Simulation summary

With r²SCAN+rVV10, we obtain for a free-standing (101) film of 8 cation layers cut from polar orthorhombic (Pca21) Hf0.5Zr0.5O2 (polar axis c, Hf and Zr in alternate planes, with 3 × (O added as a peroxide) on each face per 37 Å² cell) (remark: not checked against measurements) a mean bond length in cation layer 7 (counted from the polarization's positive face) of 2.120 Å and a mean bond length in cation layer 8 (counted from the polarization's positive face) of 2.146 Å.